DFT results

## HfSeTe (P3m1), at 6 GPa
r2SCAN+D3(BJ) results
remark: without LO-TO splitting
top optical phonon: 236 cm⁻¹

## boron nitride (P-6m2), under 3 GPa
r2SCAN+rVV10 results
remark: doubtful
lattice thermal conductivity along the c axis at 300 K: 15.25 W/(m K)
experimental value: BN (hexagonal (α-BN), P63/mmc) at ambient pressure: thermal conductivity = 2.9 W/(m K) (along c)

## Y$_{2}$Sc$_{3}$In$_{2}$N$_{7}$ (R3m)
r2SCAN+D3(BJ)+SOC results
calculated smallest direct gap: 1.629 eV

## Ba$_{2}$GaO$_{4}$ (I4/mmm)
r2SCAN+SOC results
volume: 15.3 Å³ per atom

## HfTiZnIn (P4mm), under biaxial strain of +1.2% in the (001) plane
r2SCAN results
lattice constant a: 3.024 Å
lattice constant c: 8.067 Å
density: 9.150 g/cm³
mean distance to the nearest neighbour: 2.849 Å
shortest distance from Ti to its first shell of neighbours: 2.759 Å
longest distance from Ti to its first shell of neighbours: 3.024 Å

## Nb$_{2}$IrPt$_{5}$ (I4/mmm), uniaxial strain ∥ [100]: -3%
PET-OMat-S (machine-learned potential) results
energy relative to the unstrained cell: 13.69 meV/atom
uniaxial stress, positive in tension: -10.01 GPa

## Sc$_{6}$In$_{2}$O (Fm-3m)
PBEsol results
volume: 19.5 Å³ per atom

## SrGaH5 (P21), on the lattice of BaGaH5
rVV10 results
calculated band gap: 2.99 eV